Simulation summary

formula  case  functional  remark  formation energy relative to SiH4(g), HI(g) and H2(g) [eV]  adsorption energy difference from the bare surface (positive if weaker) [eV]
SiH2I adsorbed on the PF3-precovered Si-terminated CoSi2(111) surface (1.8 PF3/nm²)  1.12 nm² cell  optB88-vdW//rev-vdW-DF2  the same calculation in rev-vdW-DF2 missed its lab check on clean surfaces  -1.76  0.01